DFT results

According to DD-PBE0, N on O's site in amorphous InGaZnO4 of low density (5.53 g/cm³) (at an O site originally bonded to Zn at 1.96 Å, In at 2.05 Å, In at 2.07 Å) (remark: a learned potential made the glass; not checked against measurements, and a related check on crystals missed; one site in one model; includes a lasting rearrangement of the glass) has a transition level below conduction band (+1/-1) of 1.54 eV and a transition level above valence band (+1/-1) of 1.95 eV.